Computed values

Calculations on a Ga atom (bonded to 4 O; 3.56 Å from the defect) at interstitial H (charge -1; as H on metal; nearest metals Zn at 1.6 Å, Zn at 1.7 Å, Ga at 2.7 Å, Zn at 3.1 Å and In at 3.1 Å) in InGaZnO4 (amorphous, low density, 5.24 g/cm³) with DFT-r2SCAN (remark: such values missed their lab check; a learned potential made the glass; usually not the lowest form at this charge) yield a ⁷¹Ga quadrupole coupling C_Q (eQV_zz/h) of 11.3 MHz and an asymmetry parameter η of the electric field gradient tensor of 0.49.